Simulation summary

| crystal | symmetry | system | theory | result | observed |
|---|---|---|---|---|---|
| O8 Sc2 V3 | C2/m | (110) facet | r²SCAN | surface energy per unit area 1.3 J/m2 | - |
| Be1 Ir1 Zr1 | Pmma | - | r²SCAN | mass density 11.20 g cm⁻³; energy above the lowest-energy combination of other phases 35 meV atom⁻¹; E_coh 6.34 eV per atom; N(E_F) 0.49 per eV per atom | - |
| As2 Ca4 S1 | I-42d | - | HSE06 | net spin moment 0.0 Bohr magnetons per atom | - |
| Ag1 Cu1 Ga2 O4 | P-6m2 | - | r2SCAN, averaged at 300 K, over all directions | average effective mass of holes 3.22 mₑ | - |
| potassium tetraselenotungstate | Pnma | - | r2SCAN+rVV10 | bulk elastic modulus 19 GPa | - |
| aragonite calcium carbonate | - | (210) facet | r2SCAN+rVV10 | VBM depth below vacuum 5.9 eV | - |
| Tl2SnSe4 | Ama2 | - | the study of doping limits (r2SCAN, against HSE06's band edges) | upper limit of the Fermi level under n-type doping, measured down from the CBM 0.35 eV; p-type Fermi-level pinning energy above the valence-band maximum 0.66 eV | - |
| Pd2Al | Pnma | - | r²SCAN | net spin moment 0.0 Bohr magnetons per atom | - |
| As8 Ge15 P24 Ti1 Zn16 | P1 | (110) facet | r²SCAN | surface energy per unit area 0.9 J/m2 | - |
| PbSc2O2 | I4/mmm | - | r2SCAN+rVV10 | elongation of the Wulff shape 1.02; Wulff shape flatness 1; relative area of the most exposed facet family in the Wulff construction 53 %; Wulff-averaged surface energy 1.02 J/m2; formation energy ΔE_f for a 5 nm crystallite -2.573 eV per atom; Wulff shape sphericity Ψ 0.91 | - |
| LuZr5Ge4 | P4/m | (001) surface | the study of adsorption in HSE06+D4 (starting from r2SCAN's structures) | CO adsorption energy (HSE06+D4) -4.698 eV | - |
| Hf4N3 | R3m | - | r²SCAN | mass density 13.55 g cm⁻³; energy above the lowest-energy combination of other phases 53 meV atom⁻¹; E_coh 7.33 eV per atom; N(E_F) 0.38 per eV per atom | - |
| beta-dicalcium silicate | P21/c | - | r2SCAN+rVV10 | enthalpy of formation -3.4 eV per atom | formation enthalpy = -2308 kJ/mol (β-larnite, 298 K) |
| Pt2 Sr3 Zn1 | Pnma | - | r²SCAN | mass density 7.14 g cm⁻³; energy above the lowest-energy combination of other phases 3 meV atom⁻¹; E_coh 3.78 eV per atom; N(E_F) 0.43 per eV per atom | - |
| Mn5Co2 | R-3m | - | r²SCAN | mean formation energy of a set of vacancies 1.38 eV | - |
| O4 Sn1 Zr1 | P2/c | - | r²SCAN | self-trapped hole (STH) binding energy 0.731 eV; separation between the STH level and the top of the valence band 1.92 eV | - |
| Ba16MnHf7O32 | P4/mmm | - | PBE0 | average volume per atom 16 Å^3/atom | - |
| Hf1 N4 Ti3 | Cmmm | - | PBEsol | shear elastic modulus 190 GPa; Young's modulus of elasticity 469 GPa | - |
| Bi1 In2 Te3 | Immm | bromine interstitial | r²SCAN | V(host + one Br atom) − V(host) 77.7 Å3; M_tot(host cell + one Br atom) − M_tot(host cell) 0.00 μB | - |
| Be1 Cu2 Ge1 Te4 | I-4 | (100) facet | the study of adsorption in HSE06 (starting from r2SCAN's structures) | CO adsorption energy (HSE06) -0.87 eV | - |
| Hf14 O32 Os1 Zr1 | P1 | - | HSE06 | calculated band-gap energy 2.7 eV | - |
| Y3CoO6 | Cmc21 | - | r²SCAN | highest magnetic moment on any atom 2.71 μB; saturation magnetic polarisation J_s 0.35 T; energy of the lowest non-ferromagnetic order relative to the ferromagnetic state 1 meV per magnetic atom | - |
| SrLaNiTaO6 | Cm | (312) surface | r2SCAN+U | surface energy per unit area 1.3 J/m2 | - |
| Ge2 Pt3 | Pnma | - | r²SCAN | bulk elastic modulus 186 GPa | - |
| LaAsOS2 | P4/nmm | - | HSE06 | calculated smallest valence-to-conduction band separation at the same k-point 0.81 eV; calculated band gap including spin-orbit coupling 0.74 eV | - |
| half-Heusler LiMgP | F-43m | neutral Li vacancy | r2SCAN with the RPA's correction | RPA-corrected lithium vacancy formation energy 2.68 eV | - |
| Ca6GaN5 | P63/mcm | - | r²SCAN | enthalpy of formation -1.0 eV per atom | - |
| HfTaN | P4/nmm | (210) surface | PBEsol | surface energy per unit area 2.5 J/m2 | - |
| CaMg8Zn3Te12 | P1 | - | r2SCAN+rVV10 | enthalpy of formation -0.9 eV per atom | - |
| O8 Sr2 Zr3 | C2/m | - | r²SCAN | r2SCAN-calculated ε_inf 3.65 | - |
| alpha-molybdenum disilicide | I4/mmm | - | RPA on RPBE's orbitals, for r2SCAN's lowest face | RPA surface energy 2.57 J/m2 | - |
| AlB2-type vanadium diboride | - | (10-11) facet | the study of adsorption in BEEF-vdW (on RPBE's structures) | σ_BEEF-vdW(ΔE_ads(H)) 0.06 eV | - |